Ga<sub>2</sub>O<sub>3</sub> in the amorphous phase, O atom (neighbours Ga at 1.83 Å (which has 4 O), Ga at 1.84 Å (4 O), Ga at 1.89 Å (3 O); 2.89 Å from the defect) at an O vacancy (charge +1; the missing O was bonded to 3 Ga; nearest metals Ga at 1.8 Å, Ga at 1.8 Å, Ga at 2.8 Å, Ga at 3.1 Å and Ga at 3.6 Å) by r2SCAN (remark: a learned potential made the glass; this form is never the stable one in HSE06) -> atomic s spin population ρ<sub>s</sub> in the PAW sphere 0.009 electrons, on-site p spin magnetisation within the PAW radius 0.045 electrons